Calculated properties

Q: What does HISS give for TaSi [Cmcm]?
A: The DOS within ~0.2 eV of E_F is 0.368 states/eV per atom.

Q: What does vdW-DF3-opt2 give for Mg2Pt2La [P4/mmm]?
A: The DOS within ~0.2 eV of E_F is 0.510 states/eV per atom.

Q: What does PBEsol give for Ta2MoRh [P4/mmm]?
A: The DOS within ~0.2 eV of E_F is 0.682 states/eV per atom, the ⟨v_F⟩ is 4.288 10⁵ m/s, the Hill-averaged shear modulus G_H is 88.11 GPa, the VRH-averaged elastic modulus E is 236.7 GPa, the single-crystal elastic constant C11 is 374.9 GPa and the single-crystal elastic constant C12 is 208.1 GPa.

Q: What does HSEsol give for Cu2Ba [P6/mmm]?
A: The DOS within ~0.2 eV of E_F is 0.414 states/eV per atom, the ⟨v_F⟩ is 5.122 10⁵ m/s, the Hill-averaged shear modulus G_H is 19.40 GPa, the VRH-averaged elastic modulus E is 50.07 GPa, the single-crystal elastic constant C11 is 69.11 GPa and the single-crystal elastic constant C12 is 30.70 GPa.

Task: estimate the r2SCAN+rVV10 result for VSSe [P6_3mc].
Answer: DOS within ~0.2 eV of E_F 0.472 states/eV per atom, spin polarization ratio near the Fermi energy 82.11 % and largest local magnetic moment (spin contribution) 1.234 μB

Q: What does r2SCAN+SOC give for rhombohedral antimony?
A: The DOS within ~0.2 eV of E_F is 0.053 states/eV per atom.

Task: estimate the LDA result for MgZrIn6 [P4/mmm].
Answer: DOS within ~0.2 eV of E_F 0.472 states/eV per atom

Task: estimate the AM05 result for BaLaCuO4 [I4mm] (+1% biaxial strain in the (001) plane).
Answer: DOS within ~0.2 eV of E_F 0.255 states/eV per atom